DFT-r2SCAN predicts that ordered W0.8Mo0.2N (Amm2, #38) has a density of states within about 0.4 eV of the Fermi energy of 0.521 states/eV per atom.

DFT-PBEsol gives the neutral V_{Fe} defect in Co3Fe (Pm-3m, #221) (32-atom cell) a density of states within about 0.4 eV of the Fermi energy of 1.214 states/eV per atom, a spin polarization ratio near the Fermi energy of -46.55 %, a net spin magnetization integrated over the cell of 56.15 μ_B and a max. atomic spin moment m_s of 2.551 μ_B.

LDA+SOC gives HfTeSe (P3m1, #156) a density of states within about 0.4 eV of the Fermi energy of 0.254 states/eV per atom.

DFT-r2SCAN predicts that LaRu3B2 (P6/mmm) has a density of states within about 0.4 eV of the Fermi energy of 0.671 states/eV per atom.

DFT-PBEsol gives ordered Ba0.5Sr0.5Pb (Pm, #6) a density of states within about 0.4 eV of the Fermi energy of 0.473 states/eV per atom and an energy relative to the composition-weighted average of BaPb and SrPb in their Cmcm forms of 2.455 meV/atom.

r2SCAN+rVV10 gives NbWSe2Te2 (P-6m2) (remark: doubtful) a density of states within about 0.4 eV of the Fermi energy of 0.478 states/eV per atom.

DFT-r2SCAN predicts that ScTa3Re2 (Imm2, #44) has a density of states within about 0.4 eV of the Fermi energy of 0.408 states/eV per atom.

DFT (LDA) predicts that the Al_{Pb} defect in PbSi5 (P3m1, #156) (1 in 4) has a density of states within about 0.4 eV of the Fermi energy of 0.118 states/eV per atom.

GFN1-xTB (tight binding) predicts that the neutral V_{S} defect (next to 3 Nb) in NbMoSe2S2 (P3m1, #156) (24-atom cell) has a density of states within about 0.4 eV of the Fermi energy of 0.440 states/eV per atom.

DFT-PBE predicts that the Mn_{Fe} defect in bcc Fe (Im-3m, #229) (6.25% Mn) has a density of states within about 0.4 eV of the Fermi energy of 0.964 states/eV per atom, a spin polarization ratio near the Fermi energy of 32.72 %, a net spin magnetization integrated over the cell of 32.36 μ_B and a max. atomic spin moment m_s of 2.310 μ_B.

rev-vdW-DF2 gives Ta3GeSi5 (C2, #5) a density of states within about 0.4 eV of the Fermi energy of 0.306 states/eV per atom.

GFN1-xTB (tight binding) gives the neutral Cu_{i} defect in Si3CGe2 (P3m1, #156) (24-atom cell) a density of states within about 0.4 eV of the Fermi energy of 0.175 states/eV per atom.

DFT (LDA) predicts that the neutral V_{Si} defect (site 7 of 7) in Si7C5Ge2 (P1, #1) (28-atom cell) has a density of states within about 0.4 eV of the Fermi energy of 0.150 states/eV per atom.

DFT-PBEsol predicts that the neutral V_{Ru} defect in ThRu2Ge2 (I4/mmm, #139) (25-atom cell) has a density of states within about 0.4 eV of the Fermi energy of 0.551 states/eV per atom.

DFT (LDA) predicts that the Se_{Bi} defect (next to 3 Ga and 1 In) in ordered In0.5Ga0.5Bi (R3m, #160) (25% Se) has a density of states within about 0.4 eV of the Fermi energy of 0.243 states/eV per atom.

rev-vdW-DF2 predicts that 1T-PtSe2 (under +2.4% of biaxial strain in the (0001) plane) (remark: doubtful) has a density of states within about 0.4 eV of the Fermi energy of 0.272 states/eV per atom.

DFT-PBEsol predicts that HfZrTi2Si8 (C222, #21) has a density of states within about 0.4 eV of the Fermi energy of 0.344 states/eV per atom.

DFT-PBE gives the neutral V_{W} defect (site 1 of 2) in TaW2Mo2N5 (P3m1, #156) (40-atom cell) a density of states within about 0.4 eV of the Fermi energy of 0.401 states/eV per atom.

DFT-PBEsol gives the neutral N_{i} defect in Hf2CO (R-3m, #166) (28-atom cell) a density of states within about 0.4 eV of the Fermi energy of 0.228 states/eV per atom.

AM05 gives Fe substituting for Pd in LiPd2Sn (Fm-3m) (1 in 16) a density of states within about 0.4 eV of the Fermi energy of 0.442 states/eV per atom, a spin polarization ratio near the Fermi energy of -9.59 %, a net spin magnetization integrated over the cell of 2.086 μ_B and a max. atomic spin moment m_s of 2.283 μ_B.

DFT (LDA) gives the In_{Al} defect (next to 8 Al, 2 Ta and 2 Ti) in TiTaNbAl9 (Fmm2, #42) (11.1% In) a density of states within about 0.4 eV of the Fermi energy of 0.276 states/eV per atom.

DFT-r2SCAN predicts that TiTaAl2 (Pmmm) has a density of states within about 0.4 eV of the Fermi energy of 0.576 states/eV per atom.

DFT-PBEsol predicts that the N_{C} defect (site 3 of 5) in TaSi4C5 (R3m, #160) (1 in 20) (remark: doubtful: the average over energy may be far from the value at the Fermi level itself, and can even change the other way) has a density of states within about 0.4 eV of the Fermi energy of 0.254 states/eV per atom.

PBE+D3(BJ) predicts that the As_{S} defect (next to 3 W) in WVS4 (P-6m2, #187) (1 in 16) has a density of states within about 0.4 eV of the Fermi energy of 0.438 states/eV per atom, a spin polarization ratio near the Fermi energy of -18.47 %, a net spin magnetization integrated over the cell of 2.851 μ_B and a max. atomic spin moment m_s of 0.706 μ_B.

rev-vdW-DF2 gives the P_{Se} defect (next to 3 Mo) in SnMoSe4 (P-6m2, #187) (1 in 16) a density of states within about 0.4 eV of the Fermi energy of 0.351 states/eV per atom.

AM05 predicts that ordered Ge0.75Sn0.25 (P3m1, #156) (remark: doubtful) has a density of states within about 0.4 eV of the Fermi energy of 0.153 states/eV per atom.

DFT-PBEsol predicts that the neutral C_{i} defect in rhombohedral Sb (R-3m, #166) (32-atom cell) has a density of states within about 0.4 eV of the Fermi energy of 0.357 states/eV per atom.

DFT-PBE gives the neutral V_{Mo} defect (site 1 of 2) in δ3-MoN (32-atom cell) a density of states within about 0.4 eV of the Fermi energy of 0.428 states/eV per atom.

DFT-PBE gives the neutral V_{C} defect (site 2 of 3) in Hf4WC5 (R-3m, #166) (30-atom cell) a density of states within about 0.4 eV of the Fermi energy of 0.253 states/eV per atom.

r2SCAN+rVV10 gives the Co_{Mn} defect in Ti2MnOs (Fm-3m, #225) (1 in 8) a density of states within about 0.4 eV of the Fermi energy of 0.555 states/eV per atom, a spin polarization ratio near the Fermi energy of -52.78 % and a max. atomic spin moment m_s of 1.540 μ_B.

DFT (LDA) gives Zr substituting for Ta (site 2 of 2) in Ta3Nb3Sn2 (Pmm2) (16.7% Zr) (remark: doubtful) a density of states within about 0.4 eV of the Fermi energy of 1.046 states/eV per atom.

DFT (LDA) gives Sc3BIn (R-3m, #166) (remark: doubtful) a density of states within about 0.4 eV of the Fermi energy of 0.857 states/eV per atom.